Task: estimate the r2SCAN on r2SCAN+rVV10 geometries result for a C atom (bonded to 3 H and C; one of 3 alike) of intact adsorbed tBuOH on monoclinic HfO2(-111) hydroxylated to 2.3 bridged and 2.3 terminal OH groups/nm² (adsorbed at an areal density of 0.76/nm²).
Answer: Bader charge of C (ground state) 0.01 e, Bader charge of C (with the core hole, counting its charge) -1.09 e and adsorbate's gain of Bader electrons with the core hole (which overstates the charge transfer) 0.10

Task: estimate the r²SCAN result for the Cl_C-Al_Si complex in 4H-SiC (P6_3mc) (4H, q = 0, Si site (4 × C at 1.89–1.90 Å) + C site (4 × Si at 1.88–1.90 Å)).
Answer: Bader charge of C (one atom 4.0 Å from the defect's centre) -2.75 e, Bader charge of C (one atom 4.1 Å from the defect's centre, the lower in value of 2 sorts there) -2.81 e and Bader charge of C (one atom 4.1 Å from the defect's centre, the higher in value of 2 sorts there) -2.75 e